First-principles data

MACE-MPA-0 (machine-learned potential) predicts that the 2H-cuprous aluminate (11-20) surface (No. 194) (slab thickness = 5.8 Å) has a γ_surf of 1.17 J/m2.